{"formula": "non-crystalline In-Ga oxide of metal composition In:Ga = 1:5", "case": "O atom (bonded to 3 Ga at 1.85 to 1.89 Å) (the lower in coupling of 2 such), pristine, quenched model 4", "xc": "LAK on r²SCAN geometries", "remark": "such values missed their lab check; a learned potential made the glass", "oxygen-17 quadrupolar coupling C_Q [MHz]": 4.83}
{"formula": "amorphous phase of In-Ga-Zn-O with 2:1:3 cation stoichiometry", "case": "O atom (bonded to 2 In, 1 Ga and 1 Zn; 2.84 Å from the defect) at an O vacancy holding one H (charge -1; as H on metal; the missing O was bonded to 3 In; nearest metals In at 2.1 Å, In at 2.6 Å, In at 2.6 Å, Ga at 2.6 Å and Ga at 3.1 Å)", "xc": "LAK on r²SCAN geometries", "remark": "such values missed their lab check; a learned potential made the glass; the structure isn't a minimum in HSE06; it may ionize in a larger cell; metals trap two of the electrons, and in HSE06 such forms are almost never as stable as charge +1; the sign means little, as η is near 1", "oxygen-17 quadrupolar coupling C_Q [MHz]": 1.26}
{"formula": "amorphous In-Ga-Zn oxide (In:Ga:Zn = 3:1:1)", "case": "O atom (bonded to 3 In; 3.29 Å from the defect) at an O vacancy (charge 0; the missing O was bonded to 4 In; nearest metals In at 1.8 Å, In at 1.9 Å, In at 2.3 Å, In at 2.8 Å and Zn at 3.8 Å)", "xc": "LAK on r²SCAN geometries", "remark": "such values missed their lab check; a learned potential made the glass; the structure isn't a minimum in HSE06; includes a lasting rearrangement of the glass", "oxygen-17 quadrupolar coupling C_Q [MHz]": 3.52}
{"formula": "non-crystalline In-Ga oxide of metal composition In:Ga = 1:1", "case": "O atom (bonded to 2 In and 1 Ga; to 3 In and 1 Ga without the defect; 3.72 Å from the defect) at an O vacancy (charge +2; the missing O was bonded to 3 In and 1 Ga; nearest metals In at 2.0 Å, In at 2.1 Å, Ga at 2.3 Å, In at 2.5 Å and Ga at 3.3 Å)", "xc": "LAK on r²SCAN geometries", "remark": "such values missed their lab check; a learned potential made the glass", "oxygen-17 quadrupolar coupling C_Q [MHz]": 5.43}
{"formula": "non-crystalline In-Ga oxide of metal composition In:Ga = 1:2", "case": "O atom (neighbours Ga at 1.87 Å (which has 4 O), Ga at 1.89 Å (4 O), Ga at 1.93 Å (4 O); 1.67 Å from the defect) at an O vacancy (charge +2; the missing O was bonded to 1 In and 2 Ga; nearest metals Ga at 2.0 Å, Ga at 2.1 Å, In at 2.2 Å, Ga at 3.3 Å and Ga at 3.5 Å)", "xc": "r2SCAN", "remark": "such values missed their lab check; a learned potential made the glass", "oxygen-17 quadrupolar coupling C_Q [MHz]": 5.96, "quadrupolar asymmetry": 0.36}
{"formula": "non-crystalline In-Zn oxide of metal composition In:Zn = 2:1", "case": "O atom (bonded to 4 In; 2.56 Å from the defect) at an O vacancy holding one H (charge +1; as H on metal; the missing O was bonded to 4 In; nearest metals In at 1.9 Å, In at 2.1 Å, In at 2.4 Å, In at 2.6 Å and In at 3.3 Å)", "xc": "r2SCAN", "remark": "such values missed their lab check; a learned potential made the glass", "oxygen-17 quadrupolar coupling C_Q [MHz]": 1.72, "quadrupolar asymmetry": 0.16}
{"formula": "non-crystalline Ga-Zn oxide of metal composition Ga:Zn = 1:5", "case": "O atom (bonded to 4 Zn; to 5 Zn without the defect; 3.02 Å from the defect) at an O vacancy with one H 2.6 Å away (charge -1; as H on metal; the missing O was bonded to 1 Ga and 2 Zn; the metals nearest to the vacant site are Zn at 1.4 Å, Zn at 1.5 Å, Zn at 1.8 Å, Ga at 2.5 Å and Zn at 2.9 Å)", "xc": "HSE06 on r²SCAN geometries", "remark": "such values missed their lab check; a learned potential made the glass; it may ionize in a larger cell; metals trap two of the electrons, and in HSE06 such forms are almost never as stable as charge +1; the sign means little, as η is near 1", "oxygen-17 quadrupolar coupling C_Q [MHz]": -2.93}
{"formula": "amorphous In-Ga-Zn oxide (In:Ga:Zn = 4:1:1)", "case": "O atom (bonded to 1 In, 1 Ga and 1 Zn; 3.40 Å from the defect) at an O vacancy (charge 0; the missing O was bonded to 4 In; nearest metals In at 2.0 Å, In at 2.1 Å, In at 2.5 Å, In at 2.7 Å and Ga at 3.4 Å)", "xc": "r2SCAN", "remark": "such values missed their lab check; a learned potential made the glass", "oxygen-17 quadrupolar coupling C_Q [MHz]": 5.25, "quadrupolar asymmetry": 0.70}
{"formula": "non-crystalline Ga-Zn oxide of metal composition Ga:Zn = 2:1", "case": "O atom (bonded to 2 Ga and 1 Zn; 2.92 Å from the defect) at an O vacancy (charge 0; the missing O was bonded to 3 Ga; nearest metals Ga at 1.4 Å, Ga at 1.5 Å, Ga at 2.8 Å, Ga at 3.4 Å and Ga at 3.6 Å)", "xc": "r2SCAN", "remark": "such values missed their lab check; a learned potential made the glass; includes a lasting rearrangement of the glass", "oxygen-17 quadrupolar coupling C_Q [MHz]": 5.75, "quadrupolar asymmetry": 0.48}
{"formula": "non-crystalline In-Ga oxide of metal composition In:Ga = 2:1", "case": "O atom (bonded to 2 In and 2 Ga; 3.41 Å from the defect) at an O vacancy holding one H (charge +1; as H on metal; the missing O was bonded to 2 In and 2 Ga; nearest metals In at 1.9 Å, Ga at 2.0 Å, In at 2.1 Å, Ga at 2.9 Å and Ga at 3.6 Å)", "xc": "LAK on r²SCAN geometries", "remark": "such values missed their lab check; a learned potential made the glass; includes a lasting rearrangement of the glass", "oxygen-17 quadrupolar coupling C_Q [MHz]": -2.96}
{"formula": "non-crystalline In-Zn oxide of metal composition In:Zn = 1:1", "case": "O atom (bonded to 1 In and 2 Zn; 3.20 Å from the defect) at interstitial H (charge -1; as H on metal; nearest metals In at 1.8 Å, Zn at 2.6 Å, In at 3.1 Å, Zn at 3.1 Å and Zn at 3.1 Å)", "xc": "HSE06 on r²SCAN geometries", "remark": "such values missed their lab check; a learned potential made the glass; usually not the lowest form at this charge", "oxygen-17 quadrupolar coupling C_Q [MHz]": 5.35}
{"formula": "a-InGaZnO4 model prepared by cooling at 3 K/ps", "case": "O atom (bonded to 1 In, 1 Ga and 1 Zn at 1.83 to 2.15 Å) (the higher in coupling of 2 such), pristine, quenched model 6", "xc": "r²SCAN with semicore states", "remark": "such values missed their lab check; a learned potential made the glass", "oxygen-17 quadrupolar coupling C_Q [MHz]": 5.41}